{"compound": "Zr3Rh2PdZn3", "space_group": "P-62m", "method": "r2SCAN meta-GGA", "C_abs/V of a small sphere in water (400–700 nm) [μm²/μm³]": 14, "C_abs/V of a small sphere in water (700–1350 nm) [μm²/μm³]": 5.5}